Simulation summary

r2SCAN+rVV10 run on Cr-doped polar orthorhombic Hf₀.₅Zr₀.₅O₂ (Pca2₁) with Cr on 6.25% of cation sites and charge-compensating vacancies on 1.56% of O sites, stress-free, one quasi-random Hf15Zr15Cr2O63 cell finished: mean Bader charge on Cr atoms = 1.87 e, mean Bader charge on Hf atoms = 2.72 e, mean Bader charge on Zr atoms = 2.69 e, mean Bader charge on O atoms = -1.35 e